Calculated properties

| compound | space group | functional | result |
|---|---|---|---|
| Cu₂NiO₃ | Pmmn | r2SCAN+U | highest spin moment in any atom-centred sphere 1.66 Bohr magnetons; energy change from the most favourable altermagnetic order to the most favourable competing order -102 meV per magnetic atom |
| Zr₄MnNiAs₂ | Pm | r2SCAN meta-GGA | highest spin moment in any atom-centred sphere 3.07 Bohr magnetons |
| LaCo₂Ga | R3̄m | r2SCAN meta-GGA | highest spin moment in any atom-centred sphere 1.72 Bohr magnetons |
| CaLaY | P4/nmm | r2SCAN meta-GGA | highest spin moment in any atom-centred sphere 0.09 Bohr magnetons |
| Cr₃RuN | Pm3̄m | r2SCAN meta-GGA | highest spin moment in any atom-centred sphere 2.06 Bohr magnetons |
| Nb₂Co₃Ir₃ | Pm | r2SCAN meta-GGA | highest spin moment in any atom-centred sphere 1.55 Bohr magnetons |
| CaCrO(PO₄) | C2/c | r2SCAN+U | highest spin moment in any atom-centred sphere 2.26 Bohr magnetons; energy change from the most favourable altermagnetic order to the most favourable competing order -1.8 meV per magnetic atom |
| KTl2USe4 | P2/m | r2SCAN+rVV10 | highest spin moment in any atom-centred sphere 1.43 Bohr magnetons |
| GdI3 | C2/m | r2SCAN+rVV10 | highest spin moment in any atom-centred sphere 7.01 Bohr magnetons |
| FeInF5 | Immm | r2SCAN+U | highest spin moment in any atom-centred sphere 3.37 Bohr magnetons |
| UMo₂O₈ | Pban | r2SCAN+U | highest spin moment in any atom-centred sphere 0.92 Bohr magnetons; energy change from the most favourable altermagnetic order to the most favourable competing order -8.4 meV per magnetic atom |
| BaMnGa₃ | Pm3̄m | r2SCAN meta-GGA | highest spin moment in any atom-centred sphere 2.50 Bohr magnetons |
| PbCrO(BO₃) | Pnma | r2SCAN+U | highest spin moment in any atom-centred sphere 2.40 Bohr magnetons; average spin splitting in the highest 1 eV of occupied states 0.009 eV; mean spin splitting ⟨ΔE_s⟩ of the empty bands (lowest 1 eV) 0.014 eV |
| Ba₈Cr₃N₈ | C2/m | r2SCAN meta-GGA | highest spin moment in any atom-centred sphere 1.46 Bohr magnetons |
| NiRh₂F₁₂ | P1̄ | r2SCAN+U+rVV10 | highest spin moment in any atom-centred sphere 1.74 Bohr magnetons |
| Zr2Co3Sn2 | R3m | r2SCAN meta-GGA | highest spin moment in any atom-centred sphere 1.46 Bohr magnetons |
| Nb₄Fe₅Zn | P4/mmm | r2SCAN meta-GGA | highest spin moment in any atom-centred sphere 2.00 Bohr magnetons |
| MnV(PO₄)₂F₂ | P1̄ | r2SCAN+U | highest spin moment in any atom-centred sphere 3.34 Bohr magnetons |
| Mn₂VCl₆ | C2/m | r2SCAN+U+rVV10 | highest spin moment in any atom-centred sphere 4.49 Bohr magnetons |
| La2ZnSb | Amm2 | r2SCAN+rVV10 | highest spin moment in any atom-centred sphere 0.21 Bohr magnetons |
| Sr₂NbVO₆ | C2/m | r2SCAN+U | highest spin moment in any atom-centred sphere 1.45 Bohr magnetons; energy change from the most favourable altermagnetic order to the most favourable competing order -30 meV per magnetic atom |
| EuMg₃Ge₃ | Cmcm | r2SCAN meta-GGA | highest spin moment in any atom-centred sphere 6.85 Bohr magnetons |
| CuZnGe₂O₆ | C2/c | r2SCAN+U | highest spin moment in any atom-centred sphere 0.75 Bohr magnetons |
| Ta₂VTe₆ | C2/m | r2SCAN+rVV10 | highest spin moment in any atom-centred sphere 2.11 Bohr magnetons |
| K₂PaIrO₆ | Fm3̄m | r2SCAN meta-GGA | highest spin moment in any atom-centred sphere 0.75 Bohr magnetons |
| HgVS2 | Pmc21 | r2SCAN meta-GGA | highest spin moment in any atom-centred sphere 0.91 Bohr magnetons; energy change from the most favourable altermagnetic order to the most favourable competing order -40 meV per magnetic atom |
| MnCoSn | Pmmn | r2SCAN meta-GGA | highest spin moment in any atom-centred sphere 3.67 Bohr magnetons; energy change from the most favourable altermagnetic order to the most favourable competing order -100 meV per magnetic atom |
| Zr₄Co₂Zn₅ | P2/m | r2SCAN meta-GGA | highest spin moment in any atom-centred sphere 0.81 Bohr magnetons |
| BaCrS3 | Pnma | r2SCAN meta-GGA | highest spin moment in any atom-centred sphere 2.20 Bohr magnetons; average spin splitting in the highest 1 eV of occupied states 0.024 eV; mean spin splitting ⟨ΔE_s⟩ of the empty bands (lowest 1 eV) 0.013 eV; maximum current spin polarization 9 %; energy change from the most favourable altermagnetic order to the most favourable competing order 18 meV per magnetic atom |
| Hf₂Ti₄In₃ | C2/m | r2SCAN meta-GGA | highest spin moment in any atom-centred sphere 1.06 Bohr magnetons |
| CrCoNi | Imm2 | r2SCAN meta-GGA | highest spin moment in any atom-centred sphere 2.34 Bohr magnetons |
| LaMn₂GeP | I4mm | r2SCAN meta-GGA | highest spin moment in any atom-centred sphere 3.55 Bohr magnetons; energy change from the most favourable altermagnetic order to the most favourable competing order -29 meV per magnetic atom |